Calculated properties

With LDA, we obtain for Sn4SSe7 (space group P3m1) (remark: doubtful: it includes the strain energy of another functional's geometry) a formation energy of -0.17 eV per atom.
With PBE, we obtain for Ga3PAs2 (space group Cm) (-1% uniaxial deformation along [010]) an energy relative to the unstrained cell of 0.818 meV/atom and a uniaxial stress, positive in tension of -1.159 GPa.